DFT results

Within PBEsol+SOC, LiFeHfSnO6 (R3) (remark: not the ground state) is found to have a magnetic moment per atom of 0.50 μ_B/atom. Within r²SCAN, IrCo2Ni2 (C2/m) is found to have a magnetic moment per atom of 1.18 μ_B/atom.